formula & space group & system & functional & density of states N(E) averaged over approximately E_F ± 0.4 eV [states/eV per atom] \\
\hline
Ge5Sn & P2/m & - & PBEsol & 0.076 \\
cobalt nickel silicide (CoNiSi4) & R-3m & manganese substitutional on cobalt, 1 in every 4 substituted & PBE & 0.295 \\
beta-Nb2N & - & tantalum substitutional on niobium, 16.7% Ta substitution & PBE & 0.406 \\
C49 HfGe2 & - & bismuth substitutional on germanium (6-fold site), 25% Bi substitution & PBE & 0.487 \\